crystal	system	functional	result
isolated neutral Be–Os diatomic system	lowest electronic state identified	scalar-relativistic r2SCAN	highest occupied orbital energy (1 Å apart) -4.42 eV; highest occupied orbital energy (1.1 Å apart) -5.10 eV; highest occupied orbital energy (1.2 Å apart) -4.79 eV; highest occupied orbital energy (1.3 Å apart) -4.68 eV; highest occupied orbital energy (1.4 Å apart) -4.79 eV; highest occupied orbital energy (1.5 Å apart) -4.66 eV
isolated neutral Xe–Hf diatomic system	lowest electronic state identified	scalar-relativistic r2SCAN	highest occupied orbital energy (0.4 Å apart) -5.00 eV; highest occupied orbital energy (0.45 Å apart) -4.58 eV; highest occupied orbital energy (0.5 Å apart) -4.96 eV; highest occupied orbital energy (0.6 Å apart) -4.41 eV; highest occupied orbital energy (0.7 Å apart) -4.05 eV; highest occupied orbital energy (0.8 Å apart) -3.91 eV
isolated neutral Ni–Au diatomic system	lowest electronic state identified	scalar-relativistic r2SCAN	highest occupied orbital energy (0.8 Å apart) -5.20 eV; highest occupied orbital energy (0.9 Å apart) -4.97 eV; highest occupied orbital energy (1 Å apart) -4.69 eV; highest occupied orbital energy (1.1 Å apart) -4.47 eV; highest occupied orbital energy (1.2 Å apart) -4.39 eV; highest occupied orbital energy (1.3 Å apart) -4.26 eV
an isolated pair of neutral F and Ar atoms	lowest electronic state found	scalar-relativistic r2SCAN	highest occupied orbital energy (0.1 Å apart) -2.79 eV; highest occupied orbital energy (0.125 Å apart) -2.10 eV; highest occupied orbital energy (0.15 Å apart) -1.88 eV; highest occupied orbital energy (0.2 Å apart) -2.11 eV; highest occupied orbital energy (0.25 Å apart) -2.52 eV; highest occupied orbital energy (0.3 Å apart) -2.74 eV
an isolated pair of neutral Sn and Hf atoms	lowest electronic state found	scalar-relativistic r2SCAN	highest occupied orbital energy (0.9 Å apart) -4.32 eV; highest occupied orbital energy (1 Å apart) -4.56 eV; highest occupied orbital energy (1.1 Å apart) -4.43 eV; highest occupied orbital energy (1.2 Å apart) -4.35 eV; highest occupied orbital energy (1.3 Å apart) -4.88 eV; highest occupied orbital energy (1.4 Å apart) -4.82 eV
isolated neutral In–Cs diatomic system	lowest electronic state identified	scalar-relativistic r2SCAN	highest occupied orbital energy (0.8 Å apart) -3.28 eV; highest occupied orbital energy (0.9 Å apart) -2.46 eV; highest occupied orbital energy (1 Å apart) -2.87 eV; highest occupied orbital energy (1.1 Å apart) -3.14 eV; highest occupied orbital energy (1.2 Å apart) -3.30 eV; highest occupied orbital energy (1.3 Å apart) -3.37 eV
isolated neutral Fe–Ge diatomic system	lowest electronic state identified	scalar-relativistic r2SCAN	highest occupied orbital energy (2 Å apart) -4.52 eV
an isolated pair of neutral S and Ru atoms	lowest electronic state found	scalar-relativistic r2SCAN	highest occupied orbital energy (0.6 Å apart) -5.41 eV; highest occupied orbital energy (0.7 Å apart) -5.16 eV; highest occupied orbital energy (0.8 Å apart) -4.79 eV; highest occupied orbital energy (0.9 Å apart) -4.75 eV; highest occupied orbital energy (1 Å apart) -4.32 eV; highest occupied orbital energy (1.1 Å apart) -4.10 eV
an isolated pair of neutral K and Ti atoms	lowest electronic state found	scalar-relativistic r2SCAN	highest occupied orbital energy (1.8 Å apart) -2.97 eV; highest occupied orbital energy (2 Å apart) -3.01 eV; highest occupied orbital energy (2.2 Å apart) -3.00 eV; highest occupied orbital energy (2.4 Å apart) -2.97 eV; highest occupied orbital energy (2.6 Å apart) -2.76 eV; highest occupied orbital energy (2.8 Å apart) -2.57 eV
isolated neutral Fe–Te diatomic system	lowest electronic state identified	scalar-relativistic r2SCAN	highest occupied orbital energy (0.3 Å apart) -4.22 eV; highest occupied orbital energy (0.35 Å apart) -2.99 eV; highest occupied orbital energy (0.4 Å apart) -5.69 eV; highest occupied orbital energy (0.45 Å apart) -6.40 eV; highest occupied orbital energy (0.5 Å apart) -5.46 eV; highest occupied orbital energy (0.6 Å apart) -5.28 eV
isolated neutral Mn–Re diatomic system	lowest electronic state identified	scalar-relativistic r2SCAN	highest occupied orbital energy (0.3 Å apart) -5.53 eV; highest occupied orbital energy (0.35 Å apart) -6.23 eV; highest occupied orbital energy (0.4 Å apart) -4.93 eV; highest occupied orbital energy (0.45 Å apart) -4.21 eV; highest occupied orbital energy (0.5 Å apart) -3.91 eV; highest occupied orbital energy (0.6 Å apart) -3.01 eV
isolated neutral Rb–Rb atom pair	lowest electronic state identified	scalar-relativistic r2SCAN	highest occupied orbital energy (3.5 Å apart) -2.57 eV
an isolated pair of neutral S and Au atoms	lowest electronic state found	scalar-relativistic r2SCAN	highest occupied orbital energy (0.3 Å apart) -3.99 eV; highest occupied orbital energy (0.35 Å apart) -3.34 eV; highest occupied orbital energy (0.4 Å apart) -2.79 eV; highest occupied orbital energy (0.45 Å apart) -2.42 eV; highest occupied orbital energy (0.5 Å apart) -2.20 eV; highest occupied orbital energy (0.6 Å apart) -2.06 eV
isolated neutral Ti–Cs diatomic system	lowest electronic state identified	scalar-relativistic r2SCAN	highest occupied orbital energy (1.3 Å apart) -4.02 eV; highest occupied orbital energy (1.4 Å apart) -3.52 eV; highest occupied orbital energy (1.5 Å apart) -2.98 eV; highest occupied orbital energy (1.6 Å apart) -3.29 eV; highest occupied orbital energy (1.8 Å apart) -3.02 eV; highest occupied orbital energy (2 Å apart) -2.89 eV
isolated neutral N–Ar diatomic system	lowest electronic state identified	scalar-relativistic r2SCAN	highest occupied orbital energy (0.1 Å apart) -3.14 eV; highest occupied orbital energy (0.125 Å apart) -3.27 eV; highest occupied orbital energy (0.15 Å apart) -3.46 eV; highest occupied orbital energy (0.2 Å apart) -3.76 eV; highest occupied orbital energy (0.25 Å apart) -3.87 eV; highest occupied orbital energy (0.3 Å apart) -3.86 eV
isolated neutral Fe–Os diatomic system	lowest electronic state identified	scalar-relativistic r2SCAN	highest occupied orbital energy (1.3 Å apart) -3.87 eV; highest occupied orbital energy (1.4 Å apart) -3.94 eV; highest occupied orbital energy (1.5 Å apart) -4.03 eV; highest occupied orbital energy (1.6 Å apart) -4.32 eV; highest occupied orbital energy (1.8 Å apart) -4.47 eV; highest occupied orbital energy (2 Å apart) -4.33 eV
isolated neutral Ti–Nb diatomic system	lowest electronic state identified	scalar-relativistic r2SCAN	highest occupied orbital energy (0.6 Å apart) -3.39 eV; highest occupied orbital energy (0.7 Å apart) -3.27 eV; highest occupied orbital energy (0.8 Å apart) -3.26 eV; highest occupied orbital energy (0.9 Å apart) -4.59 eV; highest occupied orbital energy (1 Å apart) -4.86 eV; highest occupied orbital energy (1.1 Å apart) -4.64 eV
isolated neutral Cl–K diatomic system	lowest electronic state identified	scalar-relativistic r2SCAN	highest occupied orbital energy (0.15 Å apart) -5.20 eV; highest occupied orbital energy (0.2 Å apart) -4.34 eV; highest occupied orbital energy (0.25 Å apart) -3.60 eV; highest occupied orbital energy (0.3 Å apart) -2.97 eV; highest occupied orbital energy (0.35 Å apart) -1.61 eV; highest occupied orbital energy (0.4 Å apart) -1.63 eV
isolated neutral Ca–Se diatomic system	lowest electronic state identified	scalar-relativistic r2SCAN	highest occupied orbital energy (1.2 Å apart) -2.55 eV; highest occupied orbital energy (1.3 Å apart) -3.14 eV; highest occupied orbital energy (1.4 Å apart) -3.03 eV; highest occupied orbital energy (1.5 Å apart) -3.12 eV; highest occupied orbital energy (1.6 Å apart) -3.17 eV; highest occupied orbital energy (1.8 Å apart) -3.75 eV
an isolated pair of neutral Fe and Bi atoms	lowest electronic state found	scalar-relativistic r2SCAN	highest occupied orbital energy (1.4 Å apart) -4.65 eV; highest occupied orbital energy (1.5 Å apart) -4.38 eV; highest occupied orbital energy (1.6 Å apart) -4.63 eV; highest occupied orbital energy (1.8 Å apart) -4.39 eV; highest occupied orbital energy (2 Å apart) -4.88 eV; highest occupied orbital energy (2.2 Å apart) -4.78 eV
isolated neutral Cr–Ge diatomic system	lowest electronic state identified	scalar-relativistic r2SCAN	highest occupied orbital energy (0.6 Å apart) -4.80 eV; highest occupied orbital energy (0.7 Å apart) -4.71 eV; highest occupied orbital energy (0.8 Å apart) -4.65 eV; highest occupied orbital energy (0.9 Å apart) -4.27 eV; highest occupied orbital energy (1 Å apart) -2.99 eV; highest occupied orbital energy (1.1 Å apart) -3.95 eV
isolated neutral Ar–Br diatomic system	lowest electronic state identified	scalar-relativistic r2SCAN	highest occupied orbital energy (0.2 Å apart) -4.74 eV; highest occupied orbital energy (0.25 Å apart) -5.38 eV; highest occupied orbital energy (0.3 Å apart) -5.47 eV; highest occupied orbital energy (0.35 Å apart) -5.46 eV; highest occupied orbital energy (0.4 Å apart) -4.71 eV; highest occupied orbital energy (0.45 Å apart) -3.86 eV
isolated neutral C–Ni diatomic system	lowest electronic state identified	scalar-relativistic r2SCAN	highest occupied orbital energy (0.8 Å apart) -4.04 eV; highest occupied orbital energy (0.9 Å apart) -4.12 eV; highest occupied orbital energy (1 Å apart) -4.22 eV; highest occupied orbital energy (1.1 Å apart) -4.32 eV; highest occupied orbital energy (1.2 Å apart) -4.99 eV; highest occupied orbital energy (1.3 Å apart) -5.13 eV
an isolated pair of neutral Al and Os atoms	lowest electronic state found	scalar-relativistic r2SCAN	highest occupied orbital energy (2 Å apart) -4.32 eV; highest occupied orbital energy (2.2 Å apart) -4.50 eV